Computed values

compound; symmetry; system; functional; remark; density of states within about 0.2 eV of the Fermi level [states/eV per atom]; spin polarisation near the Fermi level [%]; largest spin moment on one atom [μB]
Co4InBi; P-6m2; external pressure of 3 GPa; SCAN; doubtful: the run may have ended in a false, metastable or unconverged electronic or spin state; 1.419; -77.28; 1.747